- bcc Ba, neutral monovacancy, 32-atom cell, from the pure elements: PET-OMAD-S (machine-learned potential) defect formation energy 0.72 eV
- TlGaSSe (No. 156), neutral vacancy on the selenium sublattice (next to 3 Tl), 32-atom cell, from the pure elements: PBE+D3 (remark: doubtful: it includes the strain energy of another functional's geometry) defect formation energy 0.98 eV
- WMoSe3Te (No. 156), neutral tungsten on the tellurium site, 24-atom cell, from the pure elements: LDA (remark: doubtful: it includes the strain energy of another functional's geometry) defect formation energy 4.96 eV
- Zr3WMo2N6 (No. 1), neutral tungsten on the molybdenum site (site 2 of 2), 36-atom cell, from the pure elements: r2SCAN defect formation energy 0.60 eV
- argutite (GeO2), neutral vacancy on the oxygen sublattice, 24-atom cell, O-rich: LDA (remark: doubtful: it includes the strain energy of another functional's geometry) defect formation energy 5.10 eV
- YAgMg (No. 157), neutral vacancy on the yttrium sublattice, 27-atom cell, from the pure elements: r²SCAN+D3(BJ)-ATM (remark: doubtful: it includes the strain energy of another functional's geometry) defect formation energy 0.80 eV
- ordered Sn0.125Ge0.125Si0.75 (No. 111), neutral vacancy on the germanium sublattice, 32-atom cell, from the pure elements: SCAN (remark: doubtful: it includes the strain energy of another functional's geometry) defect formation energy 3.27 eV
- Sc4COCl4, neutral vacancy on the chlorine sublattice (site 1 of 2) in a sheet, 20-atom cell, from the pure elements: PET-OMat-S (machine-learned potential) defect formation energy 3.88 eV
- SiC (No. 5), neutral silicon on the carbon site (site 3 of 3), 30-atom cell, C-rich: PBEsol defect formation energy -1.40 eV
- RuNiSi2 (No. 31), neutral vacancy on the ruthenium sublattice, 32-atom cell, from the pure elements: MS2 (remark: doubtful: it includes the strain energy of another functional's geometry) defect formation energy 3.18 eV
- GeC (No. 44), neutral vacancy on the germanium sublattice (site 2 of 3), 30-atom cell, Ge-rich: SevenNet-l3i5 (machine-learned potential) defect formation energy 0.21 eV
- SbSeBr (No. 62), neutral bromine on the selenium site, 24-atom cell, from the pure elements: PBE+D3 (remark: doubtful: it includes the strain energy of another functional's geometry) defect formation energy 0.37 eV
- In2Ga2AlAs5 (No. 8), neutral vacancy on the arsenic sublattice (next to 3 Ga and 1 In), 30-atom cell, from the pure elements: r²SCAN+D3(BJ) (remark: doubtful: it includes the strain energy of another functional's geometry) defect formation energy 3.42 eV
- GaGeTe, neutral Ge-on-Te antisite in a sheet, 24-atom cell, from the pure elements: SevenNet-0 (machine-learned potential) defect formation energy 1.49 eV
- IrO2 (P42/mnm), neutral O vacancy, 24-atom cell, O-rich: r2SCAN defect formation energy 3.71 eV
- ScAlN2 (R-3m), neutral Al vacancy, 28-atom cell, from the pure elements: PBEsol defect formation energy 7.99 eV
- VMoN2 (P-6m2), neutral N interstitial, 32-atom cell, from the pure elements: PBEsol defect formation energy 3.07 eV
- Cd6S5Te (No. 156), neutral vacancy on the cadmium sublattice (site 3 of 6), 36-atom cell, from the pure elements: PBEsol defect formation energy 3.73 eV
- ordered W0.5Mo0.5Se2 (No. 187), neutral vacancy on the selenium sublattice (next to 3 Mo), 24-atom cell, from the pure elements: PBE (remark: doubtful: it includes the strain energy of another functional's geometry) defect formation energy 2.55 eV
- LaYAl2O6 (No. 155), neutral vacancy on the aluminum sublattice, 40-atom cell, from the pure elements: PET-OMat-S+D3(BJ) (machine-learned potential) defect formation energy 12.03 eV
- Ba3ZrSnO7 (No. 107), neutral vacancy on the barium sublattice (site 1 of 3), 24-atom cell, from the pure elements: SevenNet-0 (machine-learned potential) defect formation energy 7.70 eV
- AlB2P3 (Cmc21), neutral P-on-B antisite, 72-atom cell, from the pure elements: LDA (remark: doubtful: it includes the strain energy of another functional's geometry) defect formation energy 2.47 eV
- W2MoS5Te (No. 8), neutral sulfur self-interstitial, 27-atom cell, from the pure elements: PBE+D3(BJ) defect formation energy 2.71 eV
- MnP-type PtSi, neutral vacancy on the platinum sublattice, 32-atom cell, Pt-rich: PBEsol defect formation energy 1.83 eV